First-principles data

Compound	Space group	System	Theory	Remark	Result
amorphous indium gallium zinc oxide with an atomic ratio of In:Ga:Zn = 3:2:1	-	O atom (bonded to 3 In and 1 Ga; 3.95 Å from the defect) at an O vacancy (charge 0; the missing O was bonded to 3 In and 1 Ga; nearest metals In at 1.4 Å, Ga at 2.1 Å, In at 2.3 Å, In at 2.6 Å and Zn at 3.3 Å)	HSE06 on r2SCAN geometries	such values missed their lab check; a learned potential made the glass; it may ionize in a larger cell	¹⁷O quadrupole coupling C_Q (eQV_zz/h) 2.05 MHz
two-dimensional MoS2 monolayer	-	one impact of a neutral 35 eV Ar atom, launched straight down at a 0 K slab, toward a spot 0.1 Å from the middle of the widest space between top atoms, on a line 1.73 Å from one top S and 1.87 Å from a second, depths counted down from the highest host atom, negative values lying above it	r2SCAN molecular dynamics	one trajectory, not a mean	depth of the incident particle at 37.4 fs 0.59 angstrom; depth of the incident particle at 70.7 fs 1.88 angstrom; depth of the incident particle at 159.7 fs 3.39 angstrom; depth of the incident particle at 198 fs 5.36 angstrom; depth of the incident particle at 217.9 fs 6.65 angstrom
InGaZnO4 (indium gallium zinc oxide)	P2/m	pair made of a vacant In site and a Li dopant on a Zn site, cation-ordered structure, In site coordinated by 6 O, average distance 2.19 Å, total magnetic moment 2 μB for q = -2 and 1 μB for q = -3	r2SCAN + one-dimensional multiphonon theory with HSE06 coupling	one charge is never the lowest (negative U); the pair isn't bound at some charges; from an extrapolated curve; near or past the s-wave limit, so it only shows fast capture; such values missed their lab check badly, and real capture can be far faster	direct multiphonon hole capture cross-section at 300 K, charge state -3 2.8e-14 cm²
Ni(EtCp)2 adsorbed on Al/Ni-terminated NiAl(110) precovered with 12.2 Al per nm²	-	surface cell area 1.64 nm²	r2SCAN+rVV10//rev-vdW-DF2	the same calculation in rev-vdW-DF2 missed its lab check on clean surfaces; it binds differently on the clean surface	ΔΔE_ads vs. clean surface (positive = weaker binding) -0.35 eV